Computed values

* amorphous InGaZnO4, Zn atom (bonded to 5 O; 3.44 Å from the defect) at an O vacancy (charge 0; the missing O was bonded to 2 In and 1 Zn; nearest metals In at 1.8 Å, In at 1.8 Å, Zn at 2.9 Å, Zn at 3.4 Å and Ga at 3.6 Å): LAK on r2SCAN geometries (remark: such values missed their lab check; a learned potential made the glass) ⁶⁷Zn quadrupolar coupling constant C_Q 35.0 MHz